{"compound": "Li₂MgSiS₄", "space_group": "I4̄", "system": "+1% biaxial strain in the (001) plane", "method": "HSE06", "electron effective mass [mₑ]": 0.48}